DFT results

TiCrSi4C6 [Pmm2] by TPSS -> magnetization M 0.15 μ_B/atom
Hf5Zn [P-62m] by r²SCAN -> density 12.65 g/cm3, average nearest-neighbour interatomic distance 3.034 angstrom, a-axis length 5.399 angstrom, c 4.982 angstrom, average distance from the Hf site to its 12 nearest neighbors 3.100 angstrom
CsMg4PAs2 [P4/mmm], -2% biaxial strain in the (100) plane by LDA -> energy relative to the unstrained structure 4.989 meV per atom, mean biaxial stress (tension positive) -1.652 GPa
Cs2KIrO6 [Fm-3m] by HSE06 -> calculated Eg 1.50 eV
Mo2SiP [Pmn21] by PBEsol -> lowest Γ-point phonon frequency excluding acoustic modes (imaginary reported as negative) 157.1 cm-1, λep 0.419, mean free path of electrons at 300 K 3.839 nm
CdAl4As4Te [R3m] by AM05 -> harmonic average of the effective mass of holes over crystal directions 0.326 m0
Nb2PdSi2 [Immm], +0.75% uniaxial strain along [100] by PBEsol -> DOS within ~0.2 eV of EF 0.335 states/eV per atom, energy relative to the unstrained structure 0.577 meV per atom, σ (uniaxial, tension positive) 1.733 GPa
Cs2SrMgBi2 [P-4m2] by PBE0 -> lowest Γ-point phonon frequency excluding acoustic modes (imaginary reported as negative) 39.05 cm-1